We ran r²SCAN+rVV10 on Ba2VSe5 (Cm, monoclinic) and found that its reflectance at 450 nm is 32 %, its reflectance at 550 nm is 33 %, its reflectance at 633 nm is 30 % and its reflectance at 650 nm is 30 %.

We ran DFT (r2SCAN) on MnRh5In4 (P4/mmm, tetragonal) and found that its reflectance at 450 nm is 44 %, its reflectance at 550 nm is 51 %, its reflectance at 633 nm is 55 % and its reflectance at 650 nm is 55 %.

We ran DFT (r2SCAN) on Zr2Ag3Al2 (Cmmm, orthorhombic) and found that its reflectance at 450 nm is 54 %, its reflectance at 550 nm is 57 %, its reflectance at 633 nm is 59 % and its reflectance at 650 nm is 59 %.

When FeVSe2 (P-4m2) is calculated with r²SCAN+rVV10, the reflectance at 450 nm is 38 %, the reflectance at 550 nm is 34 %, the reflectance at 633 nm is 30 % and the reflectance at 650 nm is 30 %.